Calculations on a substitutional Al dopant paired with a substitutional B dopant in Si (total spin moment of 1 μB in the -1 charge state and 0 μB in the -2 charge state) with HISS (remark: the pair isn't bound at some charges; such values missed their lab check) yield an E_em^vert (e⁻ capture, initial q = -1) of 0.52 eV, a Franck-Condon photoionization energy for electron release from charge -2 of 0.96 eV, a vertical emission energy for recombination of a valence band hole with the defect in charge state -2 of 0.45 eV and an optical ionization energy (vertical) for hole detrapping from charge -1 of 0.90 eV.

With r²SCAN, we obtain for a Zn atom (bonded to 4 O; 3.50 Å from the defect) at interstitial H (charge +1; as a hydroxyl; nearest metals Zn at 2.4 Å, Zn at 2.4 Å, Zn at 2.4 Å, Zn at 2.7 Å and Ga at 2.7 Å) in amorphous Ga-Zn mixed oxide with a molar Ga-to-Zn ratio of 1:1 (remark: not checked against measurements; a learned potential made the glass; without the cell's charged background, about 0.2 eV higher per unit of positive charge; with the core hole its sign may differ) an initial-state contribution to the Zn 1s binding energy shift from the average over Zn atoms in the defect-free film of -0.11 eV and an initial-state contribution to the Zn 1s binding energy shift, referenced to the same atom with no defect present of -0.02 eV.

Calculations on an O atom (neighbours Zn at 2.01 Å (which has 4 O), In at 2.09 Å (4 O), In at 2.24 Å (5 O), In at 2.28 Å (6 O); 2.61 Å from the defect) at an O vacancy (charge 0; the missing O was bonded to 3 In and 1 Zn; nearest metals Zn at 1.6 Å, In at 2.1 Å, In at 2.3 Å, In at 2.8 Å and In at 2.9 Å) in amorphous mixed oxide of indium, gallium and zinc in the atomic proportions 5:1:6 (1 eV broadening, energies calibrated against the measured ZnO peak) with r2SCAN with half a core hole (remark: such values missed their lab check; a learned potential made the glass) yield an O K-edge absorption onset at a cross section of 0.25 Mb of 531.07 eV, a spectral centroid E_c of the oxygen K-edge absorption in the range 528 to 548 eV of 538.24 eV, a position of the 1st of 4 absorption peaks at the O K edge of 533.7 eV, an O K-edge absorption peak energy (2nd of 4 peaks) of 540.8 eV, an O K-edge absorption peak energy (3rd of 4 peaks) of 543.1 eV and an oxygen K-edge absorption peak energy (4th of 4 peaks) of 546.0 eV.

With RPBE, we obtain for an individual Sb adatom on the Ru(0001) slab with all fcc sites occupied by H atoms (remark: not checked against measurements) an adatom adsorption energy, E_ads = E(slab+atom) − E(slab) − E(atom) of -2.597 eV.

With HSE, we obtain for a F substitutional on O paired with a Ti substitutional on Zr in baddeleyite (ZrO2) (charge 0, spin 1/2, on the O site with 3 Zr at a mean 2.09 Å, about C1 symmetry, nucleus: O with 2 Zr at 2.05 to 2.06 Å and 1 Ti at 2.08 Å, 2.08 Å from the atom with the most spin) a ¹⁷O Fermi contact term of 2.23 MHz, an anisotropic ¹⁷O hyperfine coupling constant b (A∥ = a + 2b) of -0.81 MHz, a ¹⁷O NQCC of 0.90 MHz, an EFG asymmetry parameter η of 0.15, a site spin magnetisation (Voronoi-cell integration) of -0.001 electrons and a p contribution to the site's PAW-sphere spin magnetisation of -0.007 electrons.

Calculations on a C atom (bonded to H, 2 C and Ru, and to Si of the surface) of intact adsorbed (benzene)(1,3-cyclohexadiene)ruthenium on dehydrated amorphous SiO2 with strained, exposed Si sites and 1.4 free OH/nm² (adsorption density 0.69 nm⁻²) with r2SCAN on r2SCAN+rVV10 geometries (remark: one small patch, and a learned potential made the glass; the surface is metastable, as it has a lower form) yield a C Bader charge (ground state) of -0.53 e, a C Bader charge (core-hole state, incl. hole charge) of -1.22 e and a screening electrons gained by the adsorbate with the core hole (Bader count, which overstates charge transfer) of 0.16.

With r2SCAN ΔSCF, we obtain for an O atom (neighbours Ga at 1.90 Å (which has 4 O), Ga at 1.94 Å (4 O), Ga at 2.03 Å (6 O), In at 2.38 Å (6 O); 3.9 Å from the defect) at an O vacancy (charge +2; the missing O was bonded to 3 Ga; nearest metals Ga at 2.2 Å, Ga at 2.2 Å, Ga at 2.8 Å, Ga at 2.9 Å and Ga at 3.5 Å) in amorphous In-Ga mixed oxide with a molar In-to-Ga ratio of 1:1 (remark: not checked against measurements; a learned potential made the glass; without the cell's charged background, about 0.2 eV higher per unit of positive charge) a ΔE_B(O 1s) with respect to the pristine-film O average of 1.12 eV.

Calculations on the reaction CH* → C* + H* on Ir(111) precovered with 9.7 O per nm² (1.03 nm² cell) with r2SCAN+rVV10//rev-vdW-DF2 (remark: not checked against measurements; the layer rearranges into a higher form than its reference, and a lower one may exist; the search may have missed a lower arrangement of the layer) yield a surface reaction energy ΔE, each adsorbate in its own cell of 1.47 eV.

Calculations on an O atom (bonded to 4 In; to 2 In and 1 Ga without the defect; 1.91 Å from the defect) at an O vacancy with one H 3.5 Å away (charge -1; as H on metal; the missing O was bonded to 2 In and 1 Ga; the metals nearest to the vacant site are In at 1.7 Å, In at 1.8 Å, In at 2.1 Å, In at 3.0 Å and In at 3.6 Å) in amorphous mixed oxide of indium, gallium and zinc in the atomic proportions 4:1:1 with r²SCAN (remark: not checked against measurements; a learned potential made the glass; it may ionize in a larger cell; metals trap two of the electrons, and in HSE06 such forms are almost never as stable as charge +1; without the cell's charged background, about 0.2 eV higher per unit of positive charge; with the core hole its sign may differ) yield an initial-state contribution to the O 1s binding energy shift from the average over O atoms in the defect-free film of 0.01 eV and an initial-state contribution to the O 1s binding energy shift, referenced to the same atom with no defect present of -0.01 eV.

With r²SCAN, we obtain for the polar orthorhombic Pca21 phase of ZrO2 codoped with nitrogen on 3.12% and chlorine on 3.12% of the anion sites (polarization flipped uniformly in a stress-free Zr32O60N2Cl2 cell, Pbcm route with oxygen moving to the other side of the cation planes) (remark: the same calculation in r2SCAN+rVV10 missed its lab check; real films switch at far lower fields) an intrinsic coercive field for forward switching, from the steepest slope of the energy path of 12.9 MV/cm and a backward intrinsic coercive field (maximum-slope estimate from the switching path) of 12.7 MV/cm.

With LAK on r2SCAN geometries, we obtain for an O atom (bonded to 3 In and 1 Ga; 3.09 Å from the defect) at an O vacancy (charge 0; the missing O was bonded to 1 In and 2 Ga; nearest metals Ga at 1.7 Å, In at 1.8 Å, Ga at 2.4 Å, Ga at 3.4 Å and Ga at 3.4 Å) in amorphous In-Ga mixed oxide with a molar In-to-Ga ratio of 1:2 (remark: such values missed their lab check; a learned potential made the glass; it may ionize in a larger cell) a ¹⁷O quadrupole coupling C_Q (eQV_zz/h) of -2.83 MHz.

Calculations on wurtzite ZnO with 25% Cd on the cation sublattice ((0001) epitaxial film, -3% biaxial strain, alloy modeled by one Zn36Cd12O48 SQS) with r2SCAN+rVV10 yield a density ρ of 6.279 g/cc, an ω_eff,⊥ of the polar phonons (⊥ c) of 393 cm⁻¹ and an effective polar phonon frequency for E ∥ c of 405 cm⁻¹.

Calculations on a 4-atom Nb cluster on monolayer WS2 (lowest form found, unreacted with the surface) with HSE06+D3(BJ)//r2SCAN+rVV10 (remark: the same calculation in r2SCAN+rVV10 missed its lab check; the intact adatom is only metastable) yield an E_b/n relative to isolated adatoms (positive = attractive) of 1.88 eV.

With HSE, we obtain for Ni on Al's site in InAlP2 [P-4m2] (remark: this method missed its lab check on levels) a ZPL for capture of a valence-band hole (initial charge state -2) of 1.77 eV, a reorganization energy for hole capture by the q = -2 defect of 0.18 eV, a ⟨ħω⟩ (h⁺ capture, initial q = -2) of 28 meV, a lower bound on the Huang–Rhys factor S for hole capture in charge state -2 of 6.4, a ΔE_b (classical, nonradiative hole capture, q = -2) of 3.49 eV and an E_em (radiative h⁺ capture, initial charge -2) of 1.59 eV.

With PBEsol ΔSCF on r2SCAN+rVV10 geometries, we obtain for an O atom (bonded to C, and to 2 In of the surface) of intact adsorbed HCOOH on uncovered (111) face of In2O3 in its bixbyite form (adsorption density 0.56 nm⁻²) (remark: not checked against measurements; at best metastable, as a reacted form is lower; a bond of the surface opens) an O 1s core-electron binding energy shift (ΔCEBE) relative to O bound to C in an isolated HCOOH molecule of -2.95 eV.

Calculations on the reaction CH3OH* → CH2OH* + H* on Si-terminated ZrSi2(021) (axes c < a < b) with RPBE//rev-vdW-DF2 (remark: not checked against measurements) yield a surface reaction energy ΔE, each adsorbate in its own cell of -0.47 eV.

With HSE, we obtain for C interstitial near the nitrided SiO2/4H-SiC interface on the polar faces (5.9 Å into the 4H-SiC from interface 1, the Si face, (0001), of 4H-SiC against nitrided SiO2, bonded to 1 C + 2 Si at charge +2, bonded to 1 C + 3 Si at charge -2) (remark: one site in one model; its rebonding leaves an atom further out short of a bond; this method missed its lab check; includes rebonding) an E_opt(0 → -1) above E_V of 4H-SiC of 3.27 eV, a relaxation energy after the vertical transition from charge 0 to -1 of 0.86 eV, an E_opt(-1 → 0) above E_V of 4H-SiC of 1.14 eV, a relaxation energy after the vertical transition from charge -1 to 0 of 1.28 eV and a ΔQ between the relaxed geometries of charge states 0 and -1 of 10.6 amu^½ Å.

With r²SCAN, we obtain for Al_i diffusion in Pd2Si [P-62m] (remark: not checked against measurements; a lower path may be missing) an energy barrier for migration parallel to [001] of 3.35 eV, an upper bound on the 3D migration barrier of 3.59 eV and a formation energy of the highest transition state for Al migration, referenced to bulk Al of 2.65 eV.

With PBEsol on r2SCAN geometries, we obtain for an additional silicon atom in the amorphous W39Si23N38 matrix (initial guess: largest voids, structure relaxed, mean across sites) (remark: the same calculation in r2SCAN missed its lab check; a learned potential made the glass; the glass settled further at some sites; single hops understate the barrier to diffusion) a migration barrier of the lowest-energy single hop, relative to its starting site of 1.52 eV and an insertion energy at the transition state of the easiest hop, with respect to bulk Si of 1.01 eV.

Calculations on a neutral Se atom on As's site in clean GaAs(111)A-2×2 (1.66 nm² cell) with r2SCAN+rVV10 (remark: includes a rearrangement of the surface) yield a mean length of the Se atom's bonds to the host (in the second atomic layer (a fourfold site)) of 2.59 Å.

Calculations on Na-substituted perovskite KTaO3 (2 Na on K sites per 8 formula units) (one quasi-random atomic arrangement, vanishing stress tensor, symmetry P4/mmm, pseudo-cubic axes a, b, c from shortest to longest) with r2SCAN+rVV10 (remark: not checked against measurements; its symmetry isn't settled) yield an a-axis length of 3.971 Å, a b-axis lattice constant of 3.971 Å, a c-axis lattice constant of 3.971 Å, a formula-unit volume of 62.61 Å^3 and an average cation–anion–cation bond angle between linked octahedra of 179.3 deg.

Calculations on lithium and boron co-doped zinc blende ZnO, 25 at.% Li and 25 at.% B on the cation sublattice (fully relaxed Zn24Li12B12O48 supercell, one special quasi-random structure) with GGA-PBEsol (remark: not checked against measurements) yield a cell length a of 4.311 Å.

With DD-PBE0 on r2SCAN geometries, we obtain for an additional strontium atom in the amorphous Si2N2O matrix (charge state 0, averaged over cells) (remark: not checked against measurements; a learned potential made the glass; the guest binds to a flaw of the glass in some cells; a lower path may be missing; the glass settles at the lowest site, which raises the barrier) an E_m (10 Å, from lowest-energy site) of 4.24 eV.

Calculations on GaP (F-43m) with O on 3.12% of the P sites (7.7×10²⁰ cm⁻³) (periodic array of neutral dopants, at the undoped r2SCAN lattice, no spin-orbit coupling) with LAK on r2SCAN geometries (remark: not checked against measurements) yield a calculated doping-induced change in the separation of the host-like conduction and valence band edges of 0.121 eV.

With HSE, we obtain for Ge on La's site next to Ge on La's site in hexagonal La2O3 [P-3m1] (charge +1, spin 1/2, about C1 symmetry, nucleus: Ge with 3 O at 1.80 to 1.87 Å, part of the defect and with the most spin) (remark: this charge is never the stable one; the isotropic part lacks core polarization) a ⁷³Ge Fermi contact hyperfine interaction of -616 MHz and a ⁷³Ge axial hyperfine parameter b (defined by A∥ = a + 2b) of -19.3 MHz.

Calculations on a Ta substitutional on Ga in monoclinic Ga2O3 (Ga site type: 6 × O at mean 2.00 Å, spin polarization 0 μB at q = +2 and 1 μB at q = +1) with r²SCAN (remark: one charge would lose its carrier to a band; from an extrapolated curve; such values missed their lab check) yield a relaxation energy in charge state +1, from the equilibrium geometry of charge state +2 of 0.80 eV and a Huang–Rhys factor in charge state +1, starting from the geometry of charge state +2 of 18.

With HSE06 on r2SCAN geometries, we obtain for an O atom (bonded to 3 Ga; 2.67 Å from the defect) at an O vacancy (charge 0; the missing O was bonded to 2 Ga and 1 Zn; nearest metals Ga at 1.6 Å, Ga at 1.7 Å, Zn at 2.6 Å, Ga at 3.0 Å and Ga at 3.3 Å) in amorphous Ga-Zn oxide (Ga:Zn = 5:1) (remark: such values missed their lab check; a learned potential made the glass) a ¹⁷O quadrupole coupling C_Q (eQV_zz/h) of 4.99 MHz.

With r2SCAN ΔSCF on r2SCAN+rVV10 geometries, we obtain for a surface Ti atom (bonded to 4 O, and to 2 O of the adsorbate; 1.4 Å below the adsorbate-free surface's top heavy atom) beside the adsorbed product of the step OH* + H2O2 → OOH* + H2O on anatase TiO2(001) hydroxylated to 4.7 terminal OH groups/nm² (adsorption density 0.78 nm⁻²) (remark: the real surface's full reconstruction is left out; the product may have lower forms; less sure for a transition metal in a compound) a Ti 2p3/2 chemical shift referenced to the substrate's own Ti 2p3/2 line of -0.34 eV, an initial-state contribution to the substrate-referenced titanium 2p3/2 binding-energy shift of -0.59 eV and a relaxation contribution to the Ti 2p3/2 chemical shift with respect to the substrate peak of 0.25 eV.

With TASK on r2SCAN+rVV10 geometries, we obtain for a short-circuited TiN(111)/Al0.67Sc0.33N(0001)/TiN(111) capacitor with a wurtzite film and Ti-terminated electrodes (8 cation planes thick, ordered alloy with zigzag chains of the rarer cation, rock-salt TiN strained to fit the film, single domain, with Y in place of all the outermost cations at its top interface, polarized toward the top interface) (remark: not checked against measurements; the electrode is strained by up to 5.6%; an interface reacted) an out-of-plane electric field E_z inside the film (negative if antiparallel to P) of 1.8 MV/cm.

With HSE06 on r2SCAN geometries, we obtain for an O atom (bonded to 1 Ga and 3 Zn; 2.69 Å from the defect) at interstitial H (charge -1; as a hydroxyl; nearest metals Ga at 2.5 Å, Zn at 2.5 Å, Zn at 2.6 Å, Ga at 2.7 Å and In at 2.9 Å) in amorphous mixed oxide of indium, gallium and zinc in the atomic proportions 1:3:2 (remark: such values missed their lab check; a learned potential made the glass; metals trap two of the electrons, and in HSE06 such forms are almost never as stable as charge +1; includes a lasting rearrangement of the glass) a ¹⁷O quadrupole coupling C_Q (eQV_zz/h) of 3.05 MHz.

With LAK on r2SCAN geometries, we obtain for an O atom (neighbours In at 2.08 Å (which has 5 O), In at 2.18 Å (5 O), In at 2.25 Å (4 O), In at 2.37 Å (5 O); 2.96 Å from the defect) at an O vacancy holding one H (charge +1; as H on metal; the missing O was bonded to 2 In and 1 Ga; nearest metals In at 1.8 Å, In at 2.2 Å, Ga at 2.8 Å, In at 3.2 Å and In at 3.6 Å) in amorphous mixed oxide of indium, gallium and zinc in the atomic proportions 10:1:1 (remark: such values missed their lab check; a learned potential made the glass) a ¹⁷O quadrupole coupling C_Q (eQV_zz/h) of 1.95 MHz and an EFG asymmetry parameter η of 0.38.

With DD-PBE0 on HSE06 geometries, we obtain for an Al substitutional on Ga paired with a Be substitutional on Ga in GaN (charge 0, spin 1/2, about Cs symmetry, nucleus: N with 1 Al at 1.90 Å and 3 Ga at 1.96 Å, 2.91 Å from the atom with the most spin) an a_iso(¹⁴N) of 3.80 MHz, a ¹⁴N dipolar HFCC A_dip (A∥ = A_iso + 2A_dip) of 2.51 MHz, a ¹⁴N nuclear quadrupole coupling constant of -0.73 MHz and a site spin magnetisation (Voronoi-cell integration) of 0.043 electrons.